Computed values

PBEsol + Boltzmann transport with a constant mean free path run on SnNaS₂ (R-3m), r2SCAN structure (remark: the same calculation in r2SCAN missed its lab check; the lattice has imaginary phonons at 295 K in one or more functionals; a component's sign depends on the scattering that is assumed; so anisotropic that a polycrystal's value can lie far from the mean) finished: weak-field ordinary Hall coefficient at 295 K with the magnetic field along the a axis = 0.153 ×10⁻¹⁰ m³/C, low-field ordinary R_H (295 K, H ∥ c) = -4.04 ×10⁻¹⁰ m³/C, ordinary R_H at 295 K (low-field limit, directional average, negative if electron-like) = -1.25 ×10⁻¹⁰ m³/C
r2SCAN + Boltzmann transport with a constant mean free path run on Ir₃Zr₅ (P6₃/mcm), r2SCAN structure (remark: this method missed its lab check; the bands' parts of the mean Hall coefficient nearly cancel, so unequal scattering could change even its sign; so anisotropic that a polycrystal's value can lie far from the mean) finished: weak-field ordinary Hall coefficient at 295 K with the magnetic field along the a axis = 1.47 ×10⁻¹⁰ m³/C, low-field ordinary R_H (295 K, H ∥ c) = -13.8 ×10⁻¹⁰ m³/C, ordinary R_H at 295 K (low-field limit, directional average, negative if electron-like) = -3.63 ×10⁻¹⁰ m³/C
HSE06 + Boltzmann transport with a constant mean free path run on AlPtZr (P-62c), r2SCAN structure (remark: the same calculation in r2SCAN missed its lab check; so anisotropic that a polycrystal's value can lie far from the mean) finished: weak-field ordinary Hall coefficient at 295 K with the magnetic field along the a axis = 4.72 ×10⁻¹⁰ m³/C, low-field ordinary R_H (295 K, H ∥ c) = 14.5 ×10⁻¹⁰ m³/C, ordinary R_H at 295 K (low-field limit, directional average, negative if electron-like) = 7.97 ×10⁻¹⁰ m³/C
HSE06 + Boltzmann transport with a constant mean free path run on Hg₂Rh (P4/mmm), r2SCAN structure (remark: the same calculation in r2SCAN missed its lab check; a component's sign depends on the scattering that is assumed) finished: weak-field ordinary Hall coefficient at 295 K with the magnetic field along the a axis = -2.93 ×10⁻¹⁰ m³/C, low-field ordinary R_H (295 K, H ∥ c) = 0.485 ×10⁻¹⁰ m³/C, ordinary R_H at 295 K (low-field limit, directional average, negative if electron-like) = -1.79 ×10⁻¹⁰ m³/C
PBEsol + Boltzmann transport with a constant relaxation time run on InNbS2 (P-6m2), r2SCAN structure (remark: the same calculation in r2SCAN missed its lab check on Hall coefficients for a constant mean free path) finished: weak-field ordinary Hall coefficient at 295 K with the magnetic field along the a axis = 2.84 ×10⁻¹⁰ m³/C, low-field ordinary R_H (295 K, H ∥ c) = 1.97 ×10⁻¹⁰ m³/C, ordinary R_H at 295 K (low-field limit, directional average, negative if electron-like) = 2.55 ×10⁻¹⁰ m³/C
r2SCAN + Boltzmann transport with a constant relaxation time run on Ni₁₂BaB₆ (R-3m), r2SCAN structure (remark: this method missed its lab check on Hall coefficients for a constant mean free path; a component's sign depends on the scattering that is assumed) finished: weak-field ordinary Hall coefficient at 295 K with the magnetic field along the a axis = -1.54 ×10⁻¹⁰ m³/C, low-field ordinary R_H (295 K, H ∥ c) = -0.274 ×10⁻¹⁰ m³/C, ordinary R_H at 295 K (low-field limit, directional average, negative if electron-like) = -1.12 ×10⁻¹⁰ m³/C
r2SCAN + spin-orbit coupling + Boltzmann transport with a constant relaxation time run on InPtY (P-62m), r2SCAN structure (remark: the same calculation in r2SCAN missed its lab check on Hall coefficients for a constant mean free path; so anisotropic that a polycrystal's value can lie far from the mean) finished: weak-field ordinary Hall coefficient at 295 K with the magnetic field along the a axis = 3.34 ×10⁻¹⁰ m³/C, low-field ordinary R_H (295 K, H ∥ c) = 15.7 ×10⁻¹⁰ m³/C, ordinary R_H at 295 K (low-field limit, directional average, negative if electron-like) = 7.45 ×10⁻¹⁰ m³/C
RPBE + Boltzmann transport with electron-phonon scattering run on PtTe (R-3m) (remark: the same calculation in r2SCAN missed its lab check on Hall coefficients for a constant mean free path; without dispersion, so weakly bound layers or chains may lie too far apart) finished: weak-field ordinary Hall coefficient at 295 K with the magnetic field along the a axis = 2.05 ×10⁻¹⁰ m³/C, low-field ordinary R_H (295 K, H ∥ c) = 2.90 ×10⁻¹⁰ m³/C, ordinary R_H at 295 K (low-field limit, directional average, negative if electron-like) = 2.33 ×10⁻¹⁰ m³/C, 295 K Hall mobility calculated from directional means (phonon scattering only) = 14 cm²/(V s)
HSE06 + Boltzmann transport with a constant mean free path run on Y₅Ge₃C (P6₃/mcm), r2SCAN structure (remark: the same calculation in r2SCAN missed its lab check; so anisotropic that a polycrystal's value can lie far from the mean) finished: weak-field ordinary Hall coefficient at 295 K with the magnetic field along the a axis = 9.95 ×10⁻¹⁰ m³/C, low-field ordinary R_H (295 K, H ∥ c) = -25.5 ×10⁻¹⁰ m³/C, ordinary R_H at 295 K (low-field limit, directional average, negative if electron-like) = -1.88 ×10⁻¹⁰ m³/C
r2SCAN + Boltzmann transport with a constant relaxation time run on Ir₂BaB₂ (I4/mmm), r2SCAN structure (remark: this method missed its lab check on Hall coefficients for a constant mean free path) finished: weak-field ordinary Hall coefficient at 295 K with the magnetic field along the a axis = -10.3 ×10⁻¹⁰ m³/C, low-field ordinary R_H (295 K, H ∥ c) = 10.1 ×10⁻¹⁰ m³/C, ordinary R_H at 295 K (low-field limit, directional average, negative if electron-like) = -3.47 ×10⁻¹⁰ m³/C
PBEsol + Boltzmann transport with a constant relaxation time run on GaPd₅P (P4/mmm), r2SCAN structure (remark: the same calculation in r2SCAN missed its lab check on Hall coefficients for a constant mean free path; the lattice has imaginary phonons at 295 K in one or more functionals; the mean Hall coefficient's sign depends on the scattering that is assumed) finished: weak-field ordinary Hall coefficient at 295 K with the magnetic field along the a axis = 3.75 ×10⁻¹⁰ m³/C, low-field ordinary R_H (295 K, H ∥ c) = 0.127 ×10⁻¹⁰ m³/C, ordinary R_H at 295 K (low-field limit, directional average, negative if electron-like) = 2.54 ×10⁻¹⁰ m³/C
LAK + Boltzmann transport with a constant mean free path run on Y₅Ge₃ (P6₃/mcm), r2SCAN structure (remark: the same calculation in r2SCAN missed its lab check) finished: weak-field ordinary Hall coefficient at 295 K with the magnetic field along the a axis = -10.7 ×10⁻¹⁰ m³/C, low-field ordinary R_H (295 K, H ∥ c) = -21.7 ×10⁻¹⁰ m³/C, ordinary R_H at 295 K (low-field limit, directional average, negative if electron-like) = -14.4 ×10⁻¹⁰ m³/C
LAK + Boltzmann transport with a constant relaxation time run on Ga₃Zr₂ (Fdd2), r2SCAN structure, axes c < a < b (remark: the same calculation in r2SCAN missed its lab check on Hall coefficients for a constant mean free path) finished: weak-field ordinary Hall coefficient at 295 K with the magnetic field along the a axis = 1.81 ×10⁻¹⁰ m³/C, low-field ordinary Hall constant at 295 K for a field applied along the b direction (positive if hole-like) = 0.560 ×10⁻¹⁰ m³/C, low-field ordinary R_H (295 K, H ∥ c) = 5.66 ×10⁻¹⁰ m³/C, ordinary R_H at 295 K (low-field limit, directional average, negative if electron-like) = 2.68 ×10⁻¹⁰ m³/C
LAK + Boltzmann transport with a constant mean free path run on rock-salt scandium bismuthide, r2SCAN structure (remark: the same calculation in r2SCAN missed its lab check; without dispersion, so weakly bound layers or chains may lie too far apart; the mean Hall coefficient's sign depends on the scattering that is assumed) finished: initial slope dρ_H/dB of the ordinary Hall resistivity at 295 K (negative if electron-like) = -5.81 ×10⁻¹⁰ m³/C
r2SCAN + spin-orbit coupling + Boltzmann transport with a constant relaxation time run on SrPt5 (P6/mmm), r2SCAN structure (remark: the same calculation in r2SCAN missed its lab check on Hall coefficients for a constant mean free path; the mean Hall coefficient's sign depends on the scattering that is assumed) finished: weak-field ordinary Hall coefficient at 295 K with the magnetic field along the a axis = 1.20 ×10⁻¹⁰ m³/C, low-field ordinary R_H (295 K, H ∥ c) = 1.97 ×10⁻¹⁰ m³/C, ordinary R_H at 295 K (low-field limit, directional average, negative if electron-like) = 1.45 ×10⁻¹⁰ m³/C
HSE06 + Boltzmann transport with a constant relaxation time run on La₃Ge₃Cl₂ (C2/m), r2SCAN structure, axes b < c < a (remark: the same calculation in r2SCAN missed its lab check on Hall coefficients for a constant mean free path; without dispersion, so weakly bound layers or chains may lie too far apart; the mean Hall coefficient's sign depends on the scattering that is assumed; so anisotropic that a polycrystal's value can lie far from the mean) finished: ordinary R_H at 295 K (low-field limit, directional average, negative if electron-like) = -1.73 ×10⁻¹⁰ m³/C